First-principles data

1. HfNI/phosphorene bilayer: HSE06 with r²SCAN's spin-orbit shift calculated lower sheet's gap 1.554 eV, calculated upper sheet's gap 1.367 eV
2. ZrSe2/WS2 bilayer: HSE06 with r²SCAN's spin-orbit shift calculated lower sheet's gap 2.044 eV, calculated upper sheet's gap 1.075 eV
3. PtS2 on ZrSeS: HSE06 with r²SCAN's spin-orbit shift calculated lower sheet's gap 1.376 eV, calculated upper sheet's gap 2.621 eV
4. WSeTe on Mo0.75W0.25Te2: HSE06 with r²SCAN's spin-orbit shift calculated lower sheet's gap 1.328 eV, calculated upper sheet's gap 1.493 eV
5. TeO2/HfS3 bilayer: HSE06 with r²SCAN's spin-orbit shift calculated lower sheet's gap 1.937 eV, calculated upper sheet's gap 3.665 eV
6. WS2/In2Se3-tet bilayer: HSE06 with r²SCAN's spin-orbit shift calculated lower sheet's gap 1.504 eV, calculated upper sheet's gap 2.044 eV
7. BiOBr/Sb2Te2Se bilayer: HSE06 with r²SCAN's spin-orbit shift calculated lower sheet's gap 0.762 eV, calculated upper sheet's gap 3.083 eV
8. WTe2/PtTeSe bilayer: HSE06 with r²SCAN's spin-orbit shift calculated lower sheet's gap 1.131 eV, calculated upper sheet's gap 1.139 eV
9. HfSeS/PdS2 bilayer: HSE06 with r²SCAN's spin-orbit shift calculated lower sheet's gap 2.214 eV, calculated upper sheet's gap 1.411 eV
10. Cu2WS4/MoSi2N4 bilayer: HSE06 with r²SCAN's spin-orbit shift calculated lower sheet's gap 2.396 eV, calculated upper sheet's gap 2.485 eV
11. GaS/ZrNBr bilayer: HSE06 with r²SCAN's spin-orbit shift calculated lower sheet's gap 2.579 eV, calculated upper sheet's gap 3.297 eV
12. SnSe on In2Se3-oct: HSE06 with r²SCAN's spin-orbit shift (remark: unreliable, as it has next to no gap) calculated lower sheet's gap 1.504 eV, calculated upper sheet's gap 1.510 eV
13. ZrSe2/HfSeS bilayer: HSE06 with r²SCAN's spin-orbit shift calculated lower sheet's gap 1.411 eV, calculated upper sheet's gap 1.075 eV